YRh7 [Fm-3m] by DFT (r2SCAN) -> nearest neighbours (Rh–Rh) 2.75 Å, nearest neighbours (Y–Rh) 2.75 Å
VCo$_7$ intermetallic [P$\bar{6}$m2] by DFT (r2SCAN) -> nearest neighbours (Co–Co) 2.45 Å, nearest neighbours (V–Co) 2.49 Å
GaSi23 [Pm-3n] by DFT (r2SCAN) -> nearest neighbours (Si–Si) 2.35 Å, nearest neighbours (Ga–Si) 3.24 Å
AuSn intermetallic [I4/mmm] by DFT (r2SCAN) -> nearest neighbours (Au–Au) 2.79 Å, nearest neighbours (Au–Sn) 2.80 Å
Mg$_2$HfPt$_9$ intermetallic [P4/mmm] by DFT (r2SCAN) -> nearest neighbours (Mg–Pt) 2.76 Å, nearest neighbours (Pt–Pt) 2.78 Å, nearest neighbours (Hf–Pt) 2.80 Å
MgVIr$_2$ intermetallic [P4/mmm] by DFT (r2SCAN) -> nearest neighbours (V–Ir) 2.59 Å, nearest neighbours (Mg–Ir) 2.76 Å
Ni$_2$Pt$_8$Au intermetallic [C2/m] by DFT (r2SCAN) -> nearest neighbours (Ni–Pt) 2.61 Å, nearest neighbours (Pt–Au) 2.78 Å
CaIn$_3$Sn intermetallic [Cmcm] by DFT (r2SCAN) -> nearest neighbours (In–Sn) 2.89 Å, nearest neighbours (Ca–Sn) 3.19 Å